PBEsol on HSE06 geometries predicts that La on Hf's site next to Zr on Hf's site in monoclinic HfO2 [P21/c] (charge +2, spin 3/2, about C1 symmetry, nucleus: Hf with 7 O at 2.00 to 2.30 Å, 7.45 Å from the atom with the most spin) has a net spin on the atom (in its Voronoi cell) of -0.009 electrons.